compound, space group, method, result
La3ScO, Pm-3m, r²SCAN, formation energy -1.3 eV/atom
IrAsO4, I41md, GGA-PBEsol, formation energy -1.0 eV/atom
Ba2GaO4, I4/mmm, SevenNet-0 (machine-learned potential), volume 16 Å³/atom
Cs₂CdGeCl₆, Fm-3m, WC, hole mass (harmonic mean over directions) 0.590 m_e